Computed values

1. CuNiRh4Ru6 (P3m1): r2SCAN meta-GGA N(E) within ~0.4 eV of EF 1.097 states/eV per atom
2. Mg2Pt9Ru (P4/mmm): vdW-DF2 N(E) within ~0.4 eV of EF 0.974 states/eV per atom
3. ordered Mo0.5W0.5RuNi2Si5 (C2): optB88-vdW N(E) within ~0.4 eV of EF 0.383 states/eV per atom
4. NbMoSe4 (Amm2): r2SCAN+D3(BJ) N(E) within ~0.4 eV of EF 0.394 states/eV per atom, relative energy vs. Pmmn ordering 3.027 meV per atom
5. CrTi2HfC2N2 (Cm), Cm order with 42% unlike pairs: r2SCAN meta-GGA N(E) within ~0.4 eV of EF 0.208 states/eV per atom, spin polarisation of the electronic states near the Fermi level -30.54 %, maximum atom-resolved spin moment 2.622 Bohr magnetons, relative energy taking the Cm atomic ordering with 29% unlike-species pairs as zero -14.69 meV per atom
6. Cu2GeTe4Zn (Ama2): DFT-LDA N(E) within ~0.4 eV of EF 0.369 states/eV per atom
7. HfSe4V (P2_1/m), spin-unpolarized: DFT-LDA N(E) within ~0.4 eV of EF 0.580 states/eV per atom
8. Ag3BaGa4PdSr (I2_12_12_1), uniaxial [001] strain of +4.5%: r2SCAN+D3(BJ)-ATM N(E) within ~0.4 eV of EF 0.502 states/eV per atom
9. Fe13Ga3 (Amm2), 2.5 GPa: DFT (PBEsol) N(E) within ~0.4 eV of EF 0.906 states/eV per atom, spin polarisation of the electronic states near the Fermi level -16.38 %, maximum atom-resolved spin moment 2.329 Bohr magnetons
10. zirconium dodecaboride (Fm-3m), -1% (001) biaxial strain: DFT-LDA N(E) within ~0.4 eV of EF 0.101 states/eV per atom
11. Au12In3Sb (Fmm2): DFT (PBEsol) N(E) within ~0.4 eV of EF 0.304 states/eV per atom
12. PtNi8 (I4/mmm), no spin: vdW-DF-C09 N(E) within ~0.4 eV of EF 2.268 states/eV per atom
13. CN5Zr6 (C2/m), uniaxial [010] strain of +2%: revTPSS N(E) within ~0.4 eV of EF 0.287 states/eV per atom
14. C4LaNi2 (I4_1/amd): rMS-RPBEl N(E) within ~0.4 eV of EF 0.353 states/eV per atom
15. BaCu2Nb2O7 (I4/mmm): TPSS N(E) within ~0.4 eV of EF 0.614 states/eV per atom
16. TiNb3Co8 (P3m1): DFT (PBEsol) N(E) within ~0.4 eV of EF 1.444 states/eV per atom, spin polarisation of the electronic states near the Fermi level -6.61 %, maximum atom-resolved spin moment 0.615 Bohr magnetons
17. ordered Hf0.75Zr0.25Se0.75Te1.25 (P3m1), 3 GPa: vdW-DF-cx N(E) within ~0.4 eV of EF 0.259 states/eV per atom
18. Ni3PdPt4Pb4 (I4mm), +3% biaxial strain in the (100) plane: DFT (PBEsol) N(E) within ~0.4 eV of EF 0.767 states/eV per atom, E(ε) − E(0) 5.937 meV per atom, average of the two in-plane principal stresses (tension taken as positive) 1.703 GPa
19. ordered Ti3Te0.5S0.5 (Pm): HISS+SOC N(E) within ~0.4 eV of EF 0.456 states/eV per atom
20. C10H6As4O4 (Fmmm), +2.4% (001) biaxial strain: rev-vdW-DF2 N(E) within ~0.4 eV of EF 0.058 states/eV per atom
21. AsCaLi2P (Cm): r2SCAN meta-GGA N(E) within ~0.4 eV of EF 0.107 states/eV per atom, relative energy vs. I4mm ordering -3.486 meV per atom
22. CTe2 (Pbcn), at 2 GPa: vdW-DF3-opt1 N(E) within ~0.4 eV of EF 0.416 states/eV per atom
23. Ag2BiGaSe4 (P1), Cm order: r2SCAN meta-GGA N(E) within ~0.4 eV of EF 0.167 states/eV per atom, relative energy vs. C2/m ordering 13.21 meV per atom
24. Al5Bi3Ga2P4 (R3m): r2SCAN meta-GGA N(E) within ~0.4 eV of EF 0.082 states/eV per atom, Voigt–Reuss–Hill shear modulus 35.13 GPa, E_Hill 88.81 GPa, elastic stiffness c11 114.0 GPa, elastic stiffness c12 40.07 GPa, elastic stiffness c13 30.79 GPa
25. PdPtBi2O8 (P2/m), +0.5% biaxial strain in the (100) plane: DFT (PBEsol) N(E) within ~0.4 eV of EF 0.404 states/eV per atom, E(ε) − E(0) 0.372 meV per atom, average of the two in-plane principal stresses (tension taken as positive) 0.925 GPa
26. Ga8Pt6Si (R-3): DFT-LDA N(E) within ~0.4 eV of EF 0.217 states/eV per atom
27. Zr3Ti2Si3 (Cmcm), -0.5% biaxial strain in the (100) plane: r2SCAN meta-GGA N(E) within ~0.4 eV of EF 0.762 states/eV per atom
28. O4TiW (I4_1md), +0.8% (001) biaxial strain: WC (remark: doubtful: the average over energy may be far from the value at the Fermi level itself, and can even change the other way) N(E) within ~0.4 eV of EF 0.512 states/eV per atom
29. VMo3S7Te (P3m1), on the lattice of TaMo3S7Te: BEEF-vdW N(E) within ~0.4 eV of EF 0.201 states/eV per atom, spin polarisation of the electronic states near the Fermi level -29.33 %, maximum atom-resolved spin moment 0.788 Bohr magnetons
30. Fe7Rh3PdNi3 (P4mm): HISS N(E) within ~0.4 eV of EF 0.399 states/eV per atom, spin polarisation of the electronic states near the Fermi level -43.58 %
31. STe3VW (P3m1), spin-unpolarized: r2SCAN+rVV10 N(E) within ~0.4 eV of EF 0.469 states/eV per atom, ΔE with respect to the FM-initialized state 165.9 meV per V atom
32. HfP4Ta6 (P-6m2): vdW-DF3-opt1 N(E) within ~0.4 eV of EF 0.663 states/eV per atom